DFT results

When MoSiC2 (space group P-4m2) (at 5 GPa) is calculated with DFT-PBEsol (remark: without LO-TO splitting), the maximum zone-center phonon frequency (no LO-TO splitting) is 738 cm-1.

When TaW6Ti (space group P4/mmm, #123) is calculated with PET-OMat-S (machine-learned potential) (remark: without LO-TO splitting), the maximum zone-center phonon frequency (no LO-TO splitting) is 290 cm-1.

We ran DFT-PBEsol on AgAu3Sn (space group C2/c) (remark: without LO-TO splitting) and found that its maximum zone-center phonon frequency (no LO-TO splitting) is 145 cm-1.

We ran DFT-PBEsol on LiAlTiSe4 (space group I-4, #82) (remark: without LO-TO splitting) and found that its maximum zone-center phonon frequency (no LO-TO splitting) is 353 cm-1.

We ran MACE-MPA-0 (machine-learned potential) on Ag3Cd2SbO6 (space group C2/m, #12) (remark: without LO-TO splitting) and found that its maximum zone-center phonon frequency (no LO-TO splitting) is 585 cm-1.

When Mn6FeGaN2 (space group Fm-3m, #225) is calculated with MACE-MPA-0 (machine-learned potential) (remark: without LO-TO splitting), the maximum zone-center phonon frequency (no LO-TO splitting) is 548 cm-1.

When C16H20S2 (space group P-1) (at 1 GPa) is calculated with rVV10 (remark: without LO-TO splitting), the maximum zone-center phonon frequency (no LO-TO splitting) is 3134 cm-1.

When Sr2Pt3LiBi4 (space group P-4m2, #115) is calculated with PET-OMAD-S (machine-learned potential) (remark: without LO-TO splitting), the maximum zone-center phonon frequency (no LO-TO splitting) is 389 cm-1.

When Ga3Al2N4Sb (space group Cm, #8) is calculated with PET-OMat-S (machine-learned potential) (remark: without LO-TO splitting), the maximum zone-center phonon frequency (no LO-TO splitting) is 612 cm-1.

When TlLiZnS2 (space group I-4m2, #119) is calculated with PET-MAD-S 1.6 (machine-learned potential) (remark: without LO-TO splitting), the maximum zone-center phonon frequency (no LO-TO splitting) is 427 cm-1.

When C3H5Br5NNb (space group Pna21, #33) (lattice parameters set to C3H5Cl5NNb values) is calculated with rVV10 (remark: without LO-TO splitting), the maximum zone-center phonon frequency (no LO-TO splitting) is 3069 cm-1.

We ran PET-OMat-S (machine-learned potential) on In4GaSb5 (space group I-4) (remark: without LO-TO splitting) and found that its maximum zone-center phonon frequency (no LO-TO splitting) is 185 cm-1.